With RPBE, we obtain for Mg2Ni3Si [R-3m, No. 166] a DFT (RPBE) adsorption energy for H* of -0.73 eV.
Calculations on a (112)-oriented surface of Al2CeZn2 [I4/mmm, No. 139] with RPBE yield a DFT (RPBE) adsorption energy for H* of -0.14 eV, an adsorption energy of CH3 calculated with the RPBE functional of 0.67 eV and a difference in adsorption energy (H minus CH3) calculated with the RPBE functional of -0.81 eV.
Calculations on a (001)-oriented surface of Co13Ni2 [P-1, No. 2] with RPBE (remark: relaxed again to a b axis 9% longer than its try's) yield a DFT (RPBE) adsorption energy for H* of -0.38 eV, an adsorption energy of OH calculated with the RPBE functional of -0.10 eV and a difference in adsorption energy (H minus OH) calculated with the RPBE functional of -0.28 eV.
Calculations on Cu7Si2 [P-3m1] with RPBE yield a DFT (RPBE) adsorption energy for H* of -0.22 eV, an adsorption energy of OH calculated with the RPBE functional of -0.57 eV and a difference in adsorption energy (H minus OH) calculated with the RPBE functional of 0.34 eV.
With RPBE, we obtain for a (001)-oriented surface of CuIn6Rb [P4/mmm, No. 123] (remark: relaxed again to a volume 11% larger than its try's) a DFT (RPBE) adsorption energy for H* of 0.01 eV.
With RPBE, we obtain for the (101) surface of La8Pt17Sb14 [I4cm] a DFT (RPBE) adsorption energy for H* of -0.37 eV.
Calculations on a (210)-oriented surface of GaIrTi6 [Pm-3, No. 200] with RPBE yield a DFT (RPBE) adsorption energy for H* of -0.998 eV.
With RPBE, we obtain for a (111)-oriented surface of CrIr7 [Fm-3m, No. 225] a DFT (RPBE) adsorption energy for H* of -0.49 eV, a DFT (RPBE) adsorption energy for O* of 0.08 eV and a RPBE adsorption energy of H relative to that of O of -0.57 eV.
Calculations on a (10-1)-oriented surface of BeSiZr2 [P2_1/m, No. 11] with RPBE yield a DFT (RPBE) adsorption energy for H* of -0.48 eV, an adsorption energy of OH calculated with the RPBE functional of -1.549 eV and a difference in adsorption energy (H minus OH) calculated with the RPBE functional of 1.07 eV.
With RPBE, we obtain for AlPd5 [Pnma, No. 62] a DFT (RPBE) adsorption energy for H* of -0.434 eV, an adsorption energy of CO calculated with the RPBE functional of -1.54 eV and a difference in adsorption energy (H minus CO) calculated with the RPBE functional of 1.11 eV.
With RPBE, we obtain for a (10-10)-oriented surface of BaPt5 [P6/mmm, No. 191] a DFT (RPBE) adsorption energy for H* of -0.52 eV, an adsorption energy of CO calculated with the RPBE functional of -2.15 eV and a difference in adsorption energy (H minus CO) calculated with the RPBE functional of 1.63 eV.
With RPBE, we obtain for a (001)-oriented surface of alpha-tungsten monoboride [I4_1/amd, No. 141] (slab: large) a DFT (RPBE) adsorption energy for H* of -0.41 eV.
Calculations on AlFe3Si2 [P4/mmm, No. 123] with RPBE yield a DFT (RPBE) adsorption energy for H* of -0.52 eV, an adsorption energy of CH3 calculated with the RPBE functional of 0.64 eV and a difference in adsorption energy (H minus CH3) calculated with the RPBE functional of -1.16 eV.
With RPBE, we obtain for Ga3Ru4W [R-3m, No. 166] a DFT (RPBE) adsorption energy for H* of -0.63 eV, an adsorption energy of CO calculated with the RPBE functional of -1.816 eV and a difference in adsorption energy (H minus CO) calculated with the RPBE functional of 1.18 eV.
Calculations on the (001) surface of Ta4C3N [Pm-3m] (slab: large) with RPBE yield a DFT (RPBE) adsorption energy for H* of -0.18 eV.
With RPBE, we obtain for the (110) surface of bcc Fe [Im-3m] a DFT (RPBE) adsorption energy for H* of -0.58 eV.
With RPBE, we obtain for a (114)-oriented surface of GePd4Sb [Pnma, No. 62] (slab: large) a DFT (RPBE) adsorption energy for H* of -0.25 eV, a DFT (RPBE) adsorption energy for S* of -0.515 eV and a RPBE adsorption energy of H relative to that of S of 0.26 eV.
Calculations on ordered In0.5Ga0.5Bi [I-42d, No. 122] with RPBE (remark: relaxed again to a volume 9% larger than its try's) yield a DFT (RPBE) adsorption energy for H* of 0.72 eV.
Calculations on a (001)-oriented surface of AlMnTa [Cmcm, No. 63] (slab: large) with RPBE yield a DFT (RPBE) adsorption energy for H* of -0.61 eV, a DFT (RPBE) adsorption energy for S* of -2.47 eV and a RPBE adsorption energy of H relative to that of S of 1.86 eV.
Calculations on a (111)-oriented surface of Ho2InNi [Cmcm, No. 63] (slab: large) with RPBE yield a DFT (RPBE) adsorption energy for H* of -0.66 eV.
Calculations on a (110)-oriented surface of CoV8 [I4/mmm, No. 139] with RPBE yield a DFT (RPBE) adsorption energy for H* of -0.88 eV, a DFT (RPBE) adsorption energy for S* of -3.02 eV and a RPBE adsorption energy of H relative to that of S of 2.14 eV.
With RPBE, we obtain for the (001) surface of Ni3Sn4 [C2/m] a DFT (RPBE) adsorption energy for H* of -0.01 eV, an adsorption energy of OH calculated with the RPBE functional of 0.13 eV and a difference in adsorption energy (H minus OH) calculated with the RPBE functional of -0.14 eV.
With RPBE, we obtain for a (100)-oriented surface of Co4Fe5Ge [C2/m, No. 12] a DFT (RPBE) adsorption energy for H* of -0.388 eV.
With RPBE, we obtain for a (001)-oriented surface of La2NiPt [Amm2, No. 38] a DFT (RPBE) adsorption energy for H* of -0.56 eV, a DFT (RPBE) adsorption energy for S* of -2.868 eV and a RPBE adsorption energy of H relative to that of S of 2.31 eV.